Pt₄Zn₃Ge₄ (R3̄m), H in an interstitial position (Hᵢ) by DFT-r2SCAN (remark: in a cell of 33 atoms) => binding energy of one added H atom -0.51 eV, volume that one added H atom takes up 2.6 Å³
Li₂Sr₂Mg₂SiTe₃ (P3̄m1) by DFT-r2SCAN => shear modulus 27 GPa, Young's modulus 65 GPa
TiIr₅Ga₂ (I4/mmm) by DFT-r2SCAN => density 16.93 g/cm³, cohesive energy 6.33 eV/atom, states at Fermi level 0.292 per eV per atom
sulphotsumoite (Bi₃Te₂S) by r2SCAN+rVV10 => shear modulus 19 GPa, Young's modulus 47 GPa
W₅Re₂O₂₂ (C2) by r2SCAN+U+rVV10 => energy above competing phases 30 meV/atom
Rb₈Mo₃O₁₂(AsO₄) (P1̄) by r2SCAN+U => volume 20.3 Å³/atom
BiGaS₃ (Cm) by r2SCAN+rVV10 => density 5.00 g/cm³, cohesive energy 3.56 eV/atom
MoTeO₆ (Pc) by DFT-HSE06 => calculated least direct gap 3.04 eV
K2MgGe (Cmcm) by DFT-HSE06 => calculated least direct gap 0.57 eV, calculated band gap with spin-orbit coupling 0.21 eV
CsYO₂ (R3̄m) by r2SCAN+rVV10 => net magnetic moment 0.00 μB/atom
Y₂Ni₃Ga (P6₃/mmc), (101̄2) slab by RPBE => adsorption energy of N by RPBE -0.61 eV
wurtzite boron monoarsenide by DFT-r2SCAN => formation energy -0.09 eV/atom
Hf₇Pd₃₅Te₁₂ (Cmmm), (010) slab by DFT-r2SCAN => surface energy 0.10 J/m2
Au₄Zn (C2/m) by DFT-r2SCAN => shear modulus 16 GPa, Young's modulus 47 GPa
FeNi₂₄Ga₄Si₃ (Pm3̄m), (110) slab by DFT-r2SCAN => surface energy 2.32 J/m2
dicesium disulfide (Immm) by r2SCAN+rVV10 => bulk modulus 15 GPa